Calculations on LaSbSe (space group P4/nmm) with r2SCAN+rVV10 yield a mean atomic volume of 27.9 Å^3/atom.
Calculations on the sodium scandium hafnium nitride NaSc7Hf2N10 (space group R3m) (non-spin-polarized) with DFT (r2SCAN) yield a mean atomic volume of 11.8 Å^3/atom.
With r2SCAN+rVV10, we obtain for Cs2InRhTe2Se2 (space group P2/m) a mean atomic volume of 32.0 Å^3/atom.
Calculations on PdCd15Ge8Si8P32 (space group I-4) with r2SCANh yield a mean atomic volume of 21.5 Å^3/atom.